Dy2Pt2O7 (Fd-3m); DFT-HSE06; mean atomic volume 11.9 Å³ per atom
InGa3Te4 (I422); DFT-r2SCAN; net magnetic moment μ 0.00 Bohr magnetons per atom